Crystal; Symmetry; System; Functional; Remark; Result
V2GeN; No. 194; lattice fixed to that of Ti2GeN; PET-OMat-S (machine-learned potential); -; lowest ω_opt(Γ) (< 0 if imaginary) 57.45 cm⁻¹
Ag4ZrTe3S; No. 8; -; r2SCAN; -; electron effective mass 0.64 m_e
NaLiTeO4; No. 82; uniaxially strained by +2.4% along [110], zero transverse strain; r2SCAN; -; "ΔE vs. the undeformed cell 1.376 meV per atom; σ_uniaxial (tensile > 0) 1.129 GPa"
Y2LuAlS6; No. 146; -; r2SCAN; without LO-TO splitting; highest-frequency Γ mode without LO–TO splitting 343 cm⁻¹
RbCsMgBrCl3; No. 107; (001) in-plane biaxial strain of +3%; PBEsol+D3(BJ)+SOC; without LO-TO splitting; highest-frequency Γ mode without LO–TO splitting 291 cm⁻¹
NaO3 (sodium ozonide); No. 4; -; r²SCAN+rVV10; -; N(E) within ~0.2 eV of E_F 1.119 states/eV per atom
BaSrIn2N2; No. 74; -; r2SCAN; -; mean atomic volume 22.4 A^3/atom
Rb4AuI3; No. 65; at 6 GPa; r2SCAN; -; "a 8.476 Å; b lattice parameter 13.31 Å; unit-cell edge length c 5.181 Å; crystallographic density D_x 5.225 g/cc; mean distance to the closest neighbouring atom 3.285 Å; d_min(Au–first shell) 3.219 Å"